Simulation summary

DFT-r2SCAN predicts that migration of the nitrogen interstitial in 3C-silicon carbide (q = 0, unpaired electrons: 1) (remark: this method missed its lab check) has a migration barrier (in all three dimensions) of 2.18 eV.